Calculated properties

hcp Ho
functional: BEEF-vdW
remark: 4f moments left out
spin moment per Ho atom: 0.00 μB
measured: ordered moment 9.7 μB (for Ho, approximate, conical spin arrangement about c axis, neutron diffraction)